Computed values

* Hg₂InAs₂Se₆ in P4̄2c: r2SCAN+rVV10 mass per unit volume 5.90 g/cm³, cohesive energy per atom 2.64 eV/atom
* RaTiN2 in P21/c: r2SCAN+rVV10 mass per unit volume 6.76 g/cm³, formation energy with respect to competing phases -114 meV per atom, cohesive energy per atom 5.51 eV/atom
* MgCdBe2S4 in I-4: r²SCAN mass per unit volume 3.16 g/cm³, formation energy with respect to competing phases 49 meV per atom, cohesive energy per atom 3.96 eV/atom
* SrCo₃Rh₃As₄ in P6̄m2: r²SCAN mass per unit volume 8.80 g/cm³, formation energy with respect to competing phases 89 meV per atom, cohesive energy per atom 4.45 eV/atom, density of states at the Fermi level 0.42 per eV per atom